When a freestanding (100)-oriented rutile SnO$_{2}$ (P42/mnm) film 6 cation layers thick (2×1 slab, both faces treated alike, 1 × (2 N substituting 3 O) per face, per 30 Å² cell) is calculated with r2SCAN+rVV10 (remark: not checked against measurements), the mean cation–N bond length for N with cation coordination number 3, film interior is 2.01 Å and the film-interior average Bader charge of nitrogen bonded to 3 cations is -1.56 e. When the second transition state in the aqueous cleavage of the Si-Si bond of SiH(OSiH3)2-SiH3 (a cluster model of silicon's native oxide) by F⁻ with NH4⁺ (3 further explicit waters, etchant at 1 mol/L, its parts already together, associative path; at this point: Si-Si breaks) is calculated with ωB97M-V/SMD//B3LYP-D4, the bond order (Wiberg) of the Si–Si linkage to the departing fragment is 0.35, the IAO charge on the central Si atom is 1.59 e and the IAO charge q(Si) of the leaving atom is -0.19 e. When the reaction Ti(CH3)2Cp2* + H* → Ti(CH3)Cp2* + CH4* on Si-terminated C49-TiSi2(021) (axes a < c < b) is calculated with rev-vdW-DF2 (remark: the saddle is only one stage's, and another may be higher; the barrier may be far too high, as the path may not begin at the reactant's lowest pose; DFT didn't follow the whole path), the Ti–C distance in the transition state, breaking bond is 2.34 Å, the C–H distance in the transition state, forming bond is 1.51 Å, the ν‡ (magnitude of the imaginary frequency, fixed slab) is 1095 1/cm, the net charge on the adsorbate at the saddle point (Bader partitioning) is 0.17 e and the ΔZPE‡ (forward) is -0.06 eV. We ran harmonic transition-state theory on r2SCAN+rVV10//rev-vdW-DF2 on the elementary step SiH$_{3}$Cl* → SiH$_{3}$* + Cl* on Si-terminated MoSi$_{2}$(112) (tetragonal phase) at an initial Cl* coverage of 8.1 nm⁻² (lateral cell area: 1.24 nm²) (remark: the same calculation in rev-vdW-DF2 missed its lab check on clean surfaces' barriers; the surface itself rearranges; the layer has a lower arrangement that the search missed; may include a further rebuilding of the surface) and found that its log10(k$_{1}$/s⁻¹), forward step, T = 200 °C is -16.2, its log10(k$_{1}$/s⁻¹), forward step, T = 300 °C is -11.3 and its log10(k$_{1}$/s⁻¹), forward step, T = 400 °C is -7.9. We ran r²SCAN on a free-standing 1.17 nm thick (112) film of Al3Hf [I4/mmm] (D022 structure, 5 atomic layers) (remark: not checked against measurements) and found that its E − E$_{bulk}$ per atom at 0 K is 0.296 eV atom⁻¹ and its (E − E$_{bulk}$)/A at 0 K (A the nominal surface area) is 1.64 J/m^2. We ran harmonic transition-state theory on optB88-vdW//rev-vdW-DF2 on HCHO* → HCO* + H* on Ru(0001) already carrying 5.9 × 10¹⁴ C$_{2}$H$_{5}$/cm² (lateral cell area: 1.02 nm²) (remark: the same calculation in rev-vdW-DF2 missed its lab check on clean surfaces' barriers; any barrier to entering the layer is left out) and found that its log10 of the reactive sticking coefficient at 300 °C, neglecting site blocking by the layer is 0.0. When gaseous Sc(Me-amd)CpCl (Me-amd: N,N'-dimethylacetamidinate) is calculated with ωB97X-D3(BJ), the net dipole moment is 5.25 D. We ran HSE06 on r2SCAN geometries on an extra Ni atom in densified amorphous SiO$_{2}$ (+1 charge state, average over supercells) (remark: not checked against measurements; the glass is a bond-switching model) and found that its E$_{m}$ (10 Å, from lowest-energy site) is 0.62 eV.